{"compound": "beta-CuSe", "system": "Br_Se defect (4-fold site), 1 in 18", "method": "r²SCAN", "substitution energy [eV]": 0.07}
{"compound": "Mo2V7(001) slab", "space_group": "C2/m, No. 12", "system": "8.5 Å film", "method": "AM05", "density of states within about 0.2 eV of the Fermi level [states/eV per atom]": 1.421}
{"compound": "ordered In0.2Al0.6Ga0.2Sb", "space_group": "Cm, No. 8", "method": "r2SCAN+D4", "mean electron mass [m_e]": 0.16}
{"compound": "Y4SiAs2Se(100) slab", "space_group": "I-4m2, No. 119", "system": "14.3 Å film", "method": "r²SCAN", "mean distance to the nearest neighbour [Å]": 2.861, "distance between the film's outermost nuclei [Å]": 11.83, "shortest distance between two atoms [Å]": 2.788}
{"compound": "VMoSe2Te2", "space_group": "Pm, No. 6", "method": "r2SCAN+rVV10", "energy of formation [eV/atom]": -0.53}
{"compound": "ZnLi2GeSe4", "space_group": "Pc, No. 7", "system": "Na_Li defect (site 1 of 2), 1 in 8", "method": "HSE06", "lattice constant a [Å]": 6.625, "lattice constant b [Å]": 6.908, "lattice constant c [Å]": 10.70, "mean distance from the doped site to its 4 nearest neighbours [Å]": 2.808, "change in volume per atom [%]": 2.109}
{"compound": "Ni3Pt(10-10) slab", "space_group": "R-3m, No. 166", "system": "4.5 Å film", "method": "LDA", "remark": "doubtful: it includes the strain energy of another functional's geometry", "surface energy [J/m2]": 2.75}
{"compound": "ScPd9Ag2", "space_group": "P4/mmm", "system": "neutral Ag vacancy, 24-atom cell, from the pure elements", "method": "r²SCAN", "defect formation energy [eV]": 1.48}
{"compound": "MgTe2(010) slab", "space_group": "Pnnm, No. 58", "system": "7.0 Å film", "method": "HSE06+BSE", "binding energy of the lowest direct exciton [eV]": 0.541}
{"compound": "Zr3Ga5", "space_group": "Cmcm", "system": "Hg substituting for Ga (site 1 of 3), 1 in 20", "method": "r²SCAN", "substitution energy [eV]": 1.06}
{"compound": "Au2Nb", "space_group": "P6/mmm, No. 191", "system": "Ge_Au defect, 1 in 18", "method": "r²SCAN", "substitution energy [eV]": 0.95}
{"compound": "ZrSn2S2Se4", "space_group": "P3m1", "system": "Pb substituting for Sn (next to 3 S and 3 Se), 1 in 8", "method": "HSE06+D3(BJ)", "theoretical gap between filled and empty levels [eV]": 0.511}